DFT results

At the MACE-MPA-0 (machine-learned potential) level, Sc₂FeRuIn₂ [Amm2, orthorhombic] (uniaxial strain ∥ [100]: +3.6%) shows a mean atomic volume of 18.6 Å³/atom.
According to DFT-PBEsol, Hf2Nb2N3 [Imm2] has a ρ(300 K) of 38.1 micro-ohm cm.
According to DFT-HSE06, LaPd₂Si [R3̄m, rhombohedral] has a bulk modulus B of 103 GPa.
According to PET-OMat-S (machine-learned potential), Ta4Pd5Au [Cmmm] has a wavenumber of the lowest-lying optical phonon at the Brillouin zone centre (negative if imaginary) of 69.37 cm-1.
At the DFT-PBEsol level, CaAuF5 [P-1] (+1% biaxial strain in the (001) plane, other dimensions held) (remark: without LO-TO splitting) shows a maximum zone-center phonon frequency (no LO-TO splitting) of 598 cm-1.
According to PBEsol+DMFT, Nb₄CN₃ [Cmm2, orthorhombic] has a largest lasting magnetic moment of any d shell in the paramagnetic regime of 0.094 μB, a maximum instantaneous local moment of a d shell of 1.607 μB and a quasi-particle mass in units of the bare band mass of 1.081.
According to DFT-r2SCAN, barium thiosilicate [Ama2, orthorhombic] has a mean atomic volume of 28.6 Å³/atom.
At the DFT-r2SCAN level, Cd₆HfO₈ [Fm3̄m, cubic] shows a hole eff. mass (directional harmonic avg.) of 0.863 m₀ and a highest zone-center phonon frequency of the computed cell of 599.3 cm-1.
According to DFT-PBEsol, Mg₃Cu₂ [P3̄m1, trigonal] has a wavenumber of the lowest-lying optical phonon at the Brillouin zone centre (negative if imaginary) of 116.6 cm-1, a phonon contribution to the basal-plane electrical resistivity at 300 K of 6.923 micro-ohm cm, a c-axis electron-phonon resistivity at 300 K of 6.821 micro-ohm cm, a total EPC strength λ of 0.329 and a mean free path le of conduction electrons at 300 K of 13.26 nm.
According to PET-MAD-S 1.6 (machine-learned potential), RbK₂Ag₃Sb₂ [R3̄m, rhombohedral] has a G_VRH of 10.15 GPa, a polycrystalline Young's modulus (Hill) of 26.03 GPa, an elastic stiffness constant C11 of 32.09 GPa, an elastic stiffness constant C12 of 11.69 GPa, an elastic stiffness constant C13 of 13.45 GPa and an elastic stiffness constant C33 of 38.78 GPa.
According to AM05, Pd₂InGaSn₂ [P4̄m2, tetragonal] has a calculated band gap Eg of 0.00 eV.
According to DFT-r2SCAN, BaCdBO₃F [P6̄, hexagonal] has a calculated minimum direct band gap of 4.080 eV.
According to MACE-MPA-0 (machine-learned potential), Zr₆C₂N [P3̄1m, trigonal] has an elastic stiffness constant C44 of 46.67 GPa, a Poisson's ratio (Hill) of 0.281, a polycrystalline longitudinal elastic wave velocity vl of 5.784 km/s, a transverse acoustic velocity vT in polycrystalline form of 3.195 km/s and a Debye temperature ΘD from the average sound velocity of 412.8 K.
According to optPBE-vdW, CeOsSi₃ [I4mm, tetragonal] (remark: without LO-TO splitting) has a maximum zone-center phonon frequency (no LO-TO splitting) of 402 cm-1.
According to DFT-PBEsol, MoNiAl [Imma] has a wavenumber of the lowest-lying optical phonon at the Brillouin zone centre (negative if imaginary) of 98.22 cm-1, a total EPC strength λ of 0.343 and a mean free path le of conduction electrons at 300 K of 5.088 nm.
At the DFT-PBEsol level, VWCN [Pm, monoclinic] (in the unit cell of TaWCN) shows an average nearest-neighbor distance of 2.192 angstrom and an average of the 6 shortest interatomic distances from the V site of 2.201 angstrom.